- Mg7HfSn7GeF48 (R3), gap: HSE06, wavelength: 589, thickness: 500: r²SCAN calculated Kane energy of the transition across the least direct gap 0.00 eV
- Ti7N8 (R3m): r²SCAN volume 10 Å³/atom
- monoclinic Au2Ni9O13 (Cm): r²SCAN density 7.18 g/cm³, energy above competing phases 104 meV/atom, cohesive energy 4.48 eV/atom, states at Fermi level 0.19 per eV per atom
- rhombohedral GaTlO2 (R32): r²SCAN bulk modulus 73 GPa